{"compound": "Li₃NbS₄", "space_group": "P-43m", "method": "r²SCAN+D3", "calculated direct gap E_g^dir [eV]": 3.37}
{"compound": "SrCa3Pd", "space_group": "P4/mmm", "system": "wavelength: 633, thickness: 10", "method": "PBEsol", "volume-normalized absorption cross-section of a small spherical particle in water, averaged over λ = 700–1350 nm [μm² per μm³]": 5.9, "imaginary part of the interband dielectric function averaged over 800–2500 nm": 31.9}
{"compound": "BaCu₂Ge₂", "space_group": "I4/mmm", "method": "PBEsol", "ω_ln [meV]": 9.9, "λ_L (clean limit) [nm]": 46, "ξ_0 (clean limit) [nm]": 1101, "λ⟨ω²⟩ [meV²]": 87}
{"compound": "NaCa₃Cu₂O₆", "space_group": "Cm", "system": "wavelength: 633, thickness: 10", "method": "PBEsol, from the optical spectrum", "ω_p,intra [eV]": 2.81}
{"compound": "CaF2-type nickel disilicide", "method": "r2SCAN", "line resistivity at 8 nm linewidth and 300 K (square cross-section, r2SCAN) [μΩ·cm]": 23.1}
{"compound": "NaAuS₂", "space_group": "C2/m", "method": "evGW0 from PBE", "evGW0 direct band gap [eV]": 2.34}
{"compound": "SrCaIBr3", "space_group": "P21", "method": "r²SCAN+rVV10", "d_h [pC/N]": 0.4, "minimum principal strain per unit electric field along the polar axis [pC/N]": -2.2, "maximum shear piezoelectric coefficient [pC/N]": 4.7, "highest piezoelectric coupling k² for thickness-shear vibration [%]": 0.3}
{"compound": "AlSbO4", "space_group": "Cmmm", "method": "r²SCAN, averaged at 300 K", "mean hole effective mass m_h* [m₀]": 1.38}
{"compound": "Re₃Os₄N", "space_group": "P-6m2", "method": "r2SCAN", "room-temperature resistivity [μΩ·cm]": 18.4}
{"compound": "CaCdPI", "space_group": "P6₃mc", "method": "r2SCAN", "ρ [g/cm^3]": 4.39, "E_compound − E_competing phases [meV per atom]": 69, "atomization energy per atom [eV atom⁻¹]": 3.03}
{"compound": "RhPtSn", "space_group": "Pnma", "system": "element: Sn", "method": "PBEsol, harmonic", "single-axis r.m.s. vibration amplitude of tin at 298 K calculated with the PBEsol functional [Å]": 0.080}
{"compound": "KCu₂Ge", "space_group": "R-3m", "method": "r2SCAN", "ρ [g/cm^3]": 4.40, "E_compound − E_competing phases [meV per atom]": 82, "atomization energy per atom [eV atom⁻¹]": 3.19, "total DOS at the Fermi energy [per eV per atom]": 0.47}